Simulation summary

According to HSE06, a single F-for-O substitution in a low-density model of amorphous InGaZnO4 at 5.53 g/cm³ (O site originally coordinated by two Zn (1.84, 1.87 Å) and one In (2.11 Å), Fermi level at the CBM, referenced to ½F2 and ½O2) (remark: a learned potential made the glass; not checked against measurements; one site in one model; may include the glass's own relaxation; the ion has left its site, so it's more like an interstitial near a neutral vacancy) has an energy required to form the defect in charge state -1 of -0.04 eV.
According to LC-ωPBE-D3(BJ)/SMD//B3LYP-D4, the SiH(SiH3)(OH)-SiH3 + HO2⁻ reaction in water (Si–Si bond oxidation, silicon cluster model) (with 3 extra water molecules treated explicitly, 1 mol L⁻¹ etchant, oxidation via a multistep mechanism) (remark: this method missed its lab check) has a reactant-complex free energy at 25 °C, referenced to the free reactants of -14.2 kJ mol⁻¹, a Gibbs energy of activation Δ‡G for TS1 measured from the isolated reactants (formation of the Si-O bond, 25 °C) of 21.4 kJ mol⁻¹, a Gibbs energy of the addition intermediate at 25 °C measured from the isolated reactants of 12.3 kJ mol⁻¹, a Gibbs free energy of TS2 (Si–O formation, Si–Si and O–O cleavage, H transfer) relative to the separated reactants at 25 °C of 37.4 kJ mol⁻¹ and a relative free energy of the product complex (PC) at 25 °C, with the sum of the isolated reactants set to zero of -533.2 kJ mol⁻¹.
At the rev-vdW-DF2 level, the dissociation of adsorbed CHOH into adsorbed CH and OH on the Si-terminated (112) surface of tetragonal MoSi2 shows a d_TS(C-O), breaking bond of 1.79 Å, a rigid-slab imaginary frequency at the first-order saddle point, given as a positive number of 344 cm⁻¹, a net Bader charge of the adsorbate at the transition state of -1.43 e and a ZPE correction to the forward barrier of -0.04 eV.
According to PBEsol, the band of the symmetric Si-H stretch of SiH3 bonded to Ge (one mode per cell) at the reacting site after the step Si2H6(g) → SiH3* + SiH3* (at the two atoms of one dimer (bare Si and bare Ge)) on Si(001)-2×1 with all other surface sites capped by H (slab model with a cell area of 2.4 nm²) (remark: the product may have lower forms) has a band position (harmonic approximation) of 2131 cm⁻¹.
At the HISS level, an interface-adjacent O vacancy in the Al2O3/4H-SiC(0001) heterostructure (2.9 Å into the amorphous Al2O3 from interface 1, the Si face, (0001), of 4H-SiC against Al2O3, at a site bonded to 3 Al, Fermi level at the VBM of 4H-SiC, against O2 molecules) (remark: one site in one model; includes a wider rearrangement of the stack; not converged with the cell's size; a lower structure may be missing; not checked against measurements) shows a formation energy of the +2 charge state of 2.09 eV.
At the PBE0-D3(BJ)//ωB97X-D3(BJ) level, the gas-phase ion-pair formation e⁻ + Rh(acac)(chd) → Rh(acac)⁻ + chd⁺ + e⁻ (acac: acetylacetonato, chd: 1,3-cyclohexadiene) (remark: not checked against measurements; the double hybrid and the other functionals disagree; a ground state's spin is unsure) shows a thermodynamic threshold energy at 0 K of 10.36 eV.
According to PBEsol on r²SCAN+rVV10 geometries, a self-standing CeO2(110) film of 9 cationic layers derived from the bulk Fm-3m fluorite structure (pristine surface) (remark: not checked against measurements) has a specific surface energy (mean of both faces) of 1.16 J/m^2, an energy relative to the bulk cubic (fluorite, Fm-3m) phase of 333.9 meV per cation and an unsigned vacuum potential jump ΔV_vac between opposite faces of 0.00 eV.
According to LC-ωPBE, a Si dangling bond backed by two C and one N near the nitrided SiO2/4H-SiC(11-20) interface (0.6 Å into the 4H-SiC from interface 1, total charge 0, reaction: Si• + NH3 → Si-NH2 + H) (remark: one path at one site in one model; the bonds that change differ from those named; not checked against measurements) has a forward energy barrier of 1.37 eV, an activation energy for the reverse reaction, E_a,r of 0.54 eV and a ΔE_rxn of 0.84 eV.